First-principles data

## Pca2_1 HfO2 (111) slab in vacuum (2 cation layers), 45 Å² surface cell, each face with 4 O replaced at 2 F per O, polar along [001], faces identified by polarization as cut
r2SCAN+rVV10 results
remark: not checked against measurements; the film left that phase as it relaxed, and what it became depends on the search; the phase may yet survive in DFT
vertical distance from cation layer 1 to cation layer 2, counted from the surface with positive bound charge: 3.223 angstrom

## free-standing (110) slab of tetragonal (P42/nmc) ZrO2 with 6 cation layers, indexed in a 3.6 × 3.6 × 5.2 Å basis, double-sided H2O adsorption, 4 per side per 26 Å² cell
r2SCAN+rVV10 results
remark: not checked against measurements
interlayer spacing between cation layers 1 and 2 (numbered from the surface, averaged over both faces): 2.542 angstrom
interlayer spacing between cation layers 2 and 3 (numbered from the surface, averaged over both faces): 2.537 angstrom
interlayer spacing between cation layers 3 and 4 (numbered from the surface, averaged over both faces): 2.545 angstrom

## free-standing Hf0.5Zr0.5O2 slab (parent phase: monoclinic P21/c, orientation: (111), cation layers: 8), Hf and Zr on alternating planes, each surface covered with 4 H2O per 49 Å² cell
r2SCAN+rVV10 results
remark: not checked against measurements; sensitive to the arrangement of H
interlayer spacing between cation layers 1 and 2 (numbered from the surface with the higher vacuum level): 2.830 angstrom
interlayer spacing between cation layers 2 and 3 (numbered from the surface with the higher vacuum level): 2.830 angstrom
interlayer spacing between cation layers 3 and 4 (numbered from the surface with the higher vacuum level): 2.826 angstrom
interlayer spacing between cation layers 4 and 5 (numbered from the surface with the higher vacuum level): 2.826 angstrom
interlayer spacing between cation layers 5 and 6 (numbered from the surface with the higher vacuum level): 2.826 angstrom
interlayer spacing between cation layers 6 and 7 (numbered from the surface with the higher vacuum level): 2.828 angstrom